First-principles data

Q: What does Stillinger-Weber (force field) give for Cd4SSe3 (Pmn21) (at 6 GPa)?
A: The average volume per atom is 24.5 Å³ per atom.

Task: estimate the HSE12 result for VWRhAu (Pmmm).
Answer: D(E) averaged from about 0.2 eV below to about 0.2 eV above EF 0.414 states/eV per atom, Fermi velocity averaged over the Fermi surface 5.659 10⁵ m/s, shear modulus (VRH average) 135.3 GPa, VRH-averaged elastic modulus E 348.2 GPa, Poisson's ratio from the Hill-averaged bulk and shear moduli 0.286 and isotropic aggregate VP 5.440 km/s

Task: estimate the PBEsol result for Sc3CoCu2 (P2/m).
Answer: average volume per atom 15.9 Å³ per atom

Task: estimate the SCAN result for Nb4InZnC2 (P-6m2).
Answer: E_form -0.49 eV/atom

Q: What does MACE-MPA-0 (machine-learned potential) give for CsNaPdH2 (I4mm) (-1.5% (001) biaxial strain)?
A: The average volume per atom is 22.2 Å³ per atom.

Q: What does PET-OMat-S (machine-learned potential) give for Li2InGaSe2Te2 (C2)?
A: The shear modulus (VRH average) is 14.05 GPa, the VRH-averaged elastic modulus E is 36.17 GPa, the Poisson's ratio from the Hill-averaged bulk and shear moduli is 0.287, the isotropic aggregate VP is 3.264 km/s, the transverse elastic wave velocity in the polycrystal is 1.785 km/s and the elastic-constant Debye temperature TD is 193.4 K.

Task: estimate the MN15-L result for Ta2AsPO10 (P-4m2) (remark: doubtful).
Answer: hole eff. mass (directional harmonic avg.) 1.816 m_0

Q: What does r2SCAN give for YZr2 (R-3m)?
A: The E_form is 0.11 eV/atom.

Q: What does r²SCAN+D3(BJ) give for GaSF (R3m) (external pressure of 6 GPa)?
A: The average volume per atom is 16.9 Å³ per atom.

Q: What does rVV10 give for ZrSn2Se6 (C2/m)?
A: The average volume per atom is 26.9 Å³ per atom.

Task: estimate the PBEsol result for Mg4SbPN6 (Cm).
Answer: average electron effective mass 0.31 m_0

Q: What does PET-MAD-S 1.6 (machine-learned potential) give for Al7P2As3Sb2 (R3m) (remark: without LO-TO splitting)?
A: The highest phonon wavenumber at q = 0 (without LO–TO splitting) is 435 cm⁻¹.

Task: estimate the HSE06 result for TaNbMn (Imma).
Answer: total magnetic moment per atom 0.64 μB/atom

Task: estimate the optB88-vdW result for HfSe3 (hafnium triselenide) (P21/m) (shear strain of +2.25% between the [100] and [010] directions) (remark: doubtful: the smearing may have much effect on the result; without LO-TO splitting).
Answer: highest phonon wavenumber at q = 0 (without LO–TO splitting) 267 cm⁻¹
As measured, unstrained HfSe3 (type B, P21/m) has a highest zone-centre phonon of 296 cm⁻¹ (Ag diatomic stretching mode, Raman scattering).

Q: What does PET-OMat-S (machine-learned potential) give for Pb2Sn2S3Se (Pm)?
A: The shear modulus (VRH average) is 12.78 GPa, the VRH-averaged elastic modulus E is 34.28 GPa, the Poisson's ratio from the Hill-averaged bulk and shear moduli is 0.342, the isotropic aggregate VP is 2.889 km/s, the transverse elastic wave velocity in the polycrystal is 1.417 km/s and the elastic-constant Debye temperature TD is 158.0 K.

Q: What does r²SCAN+rVV10 give for HfTi5Fe4Ni2 (I4/mmm)?
A: The average volume per atom is 13.2 Å³ per atom.

Task: estimate the PBEsol+DMFT result for SrCaTi2F10 (C2).
Answer: maximum long-time d-shell magnetic moment in the paramagnetic phase 0.983 μB and maximum equal-time d-shell moment 1.214 μB

Task: estimate the r²SCAN+rVV10 result for Au5InSb (P4/mmm).
Answer: D(E) averaged from about 0.2 eV below to about 0.2 eV above EF 0.311 states/eV per atom

Q: What does optPBE-vdW give for TeSe2 (C2/m) (+2% uniaxial deformation along [001])?
A: The lowest optical phonon frequency at Γ (imaginary shown as negative) is -68.66 cm⁻¹.

Task: estimate the r2SCAN result for Heusler TaCo2Ga ((001) plane strained biaxially by -3.6%, remaining dimensions unchanged) (remark: without LO-TO splitting).
Answer: highest phonon wavenumber at q = 0 (without LO–TO splitting) 271 cm⁻¹

Q: What does HSE03 give for h-TiAl2 (-2% (100) biaxial strain)?
A: The lowest optical phonon frequency at Γ (imaginary shown as negative) is 222.5 cm⁻¹.

Task: estimate the PBEsol result for YAlF6 (Fm-3m) (in the YGaF6 lattice) (remark: without LO-TO splitting).
Answer: highest phonon wavenumber at q = 0 (without LO–TO splitting) 585 cm⁻¹

Q: What does PET-MAD-S 1.6 (machine-learned potential) give for Li5Pd (P-62m)?
A: The elastic stiffness coefficient c44 is 12.74 GPa, the Poisson's ratio from the Hill-averaged bulk and shear moduli is 0.314, the isotropic aggregate VP is 4.341 km/s, the transverse elastic wave velocity in the polycrystal is 2.261 km/s and the elastic-constant Debye temperature TD is 299.1 K.

Task: estimate the BEEF-vdW result for BaAl2Ge2 (Fmmm) (remark: doubtful: it relaxed to a cell whose proportions differ from the given one's by over 8%).
Answer: D(E) averaged from about 0.4 eV below to about 0.4 eV above EF 0.241 states/eV per atom